Calculated properties

EAM (force field) run on Pd5Au (space group P4/mmm) finished: shear modulus (Hill average) = 43.93 GPa, Young's modulus (Hill average) = 122.2 GPa, elastic constant C11 = 258.8 GPa, elastic constant C12 = 131.6 GPa, elastic constant C13 = 170.6 GPa, elastic constant C33 = 220.1 GPa
PBEsol run on Cu2HgIn2SeS4 (space group Cm) finished: volume = 22 Å³ per atom
MACE-MPA-0+D3(BJ) (machine-learned potential) run on ZnAl2SnO6 (space group P-3m1) finished: formation energy = -2.3 eV per atom
DD-RSH-CAM+SOC run on Ga4Al4TeSe7 (space group P3m1), +2% strain along the [11-20] axis, no transverse cell relaxation finished: theoretical smallest direct gap = 1.837 eV